First-principles data

RhSn₂ in I4/mcm was studied in GGA-PBE, where its formation energy from the elements equals -0.38 eV/atom.